Computed values

AsS (C2/c), pressure: 4.5 GPa | r²SCAN+D3(BJ) | a-axis lattice constant: 9.393 angstrom | b lattice parameter: 8.602 angstrom | c-axis lattice parameter: 8.520 angstrom | mass density: 4.250 g/cm^3 | mean NN distance: 2.227 angstrom | smallest separation between any arsenic atom and another atom: 2.220 angstrom [experiment: AsS (α realgar, P21/c) at ambient pressure: density = 3.506 g/cm³ (listed as specific gravity)]